First-principles data

Ir(100) + 27.2 O/nm² (adsorbed on the bare surface), surface unit cell of 1.18 nm²; r²SCAN+rVV10 (remark: a rebuilt layer, which a real surface needn't reach; from a provisional projection); average ICOHP per intact Ir–Ir back bond before the surface is modified, for a lifted surface Ir that goes on to bind 4 added O -1.69 eV; mean ICOHP of unbroken backbonds to Ir after surface modification (lifted surface Ir bound to 4 of the added O atoms) -1.57 eV